First-principles data

crystal	system	functional	remark	result
an O vacancy near the interface of amorphous HfO2 on amorphous InGa3Zn2O8	1.4 Å into the amorphous InGa3Zn2O8 from interface 1, at a site bonded to 2 Ga + 1 Hf	HISS	one site in one model; the glass itself may hold the carrier; includes a wider rearrangement of the stack; not converged with the cell's size; a lower structure may be missing; the same calculation in HSE06 missed its lab check	(+2/0) charge transition level above the VBM of amorphous InGa$_3$Zn$_2$O$_8$ 3.67 eV
V_O with added H near the a-Al$_2$O$_3$/a-InGa$_3$Zn$_2$O$_8$ interface	0.3 Å into the amorphous InGa3Zn2O8 from interface 1	r2SCAN meta-GGA	one site in one model; one charge is only metastable; the glass itself may hold the carrier; the passivant doesn't stay bonded at the defect; its depth differs with its charge; the same calculation in HSE06 missed its lab check	(+2/+1) charge transition level above the VBM of amorphous InGa$_3$Zn$_2$O$_8$ -0.05 eV